Calculated properties

Crystal, System, Method, Remark, Result
3C-SiC, "P substituting for Si paired with a missing C atom, in its lowest form at each charge", DFT-r2SCAN, not checked against measurements, "transition level ε(2+/+) measured from the VBM 0.78 eV; shift per unit pressure of the (+2/+1) defect level measured from the valence band edge, ET − EV -4 meV/GPa; pressure coefficient of the (+2/+1) transition level relative to the conduction band, as depth below the CBM 1 meV/GPa"
m-HfO2, "Sn substituting for Hf paired with a missing O atom, on the O site with 3 Hf neighbours at a mean 2.08 Å, net spin 0 μB at charge +2 and 1 μB at charge +1, in a metastable form at charge +1", HISS, one charge is never the lowest (negative U); this method missed its lab check, transition level ε(2+/+) measured from the VBM 4.10 eV; transition level ε(2+/+) measured down from the CBM 2.47 eV